Computed values

| Formula | Case | Method | Remark | NQCC C_Q for ¹⁷O [MHz] |
|---|---|---|---|---|
| amorphous GaZnO_x (Ga/Zn = 1/1) | O atom (bonded to 2 Ga and 1 Zn at 1.81 to 2.01 Å), defect-free, quenched sample 4 | HSE06 on r2SCAN geometries | such values missed their lab check; a learned potential made the glass; the sign means little, as η is near 1 | 5.07 |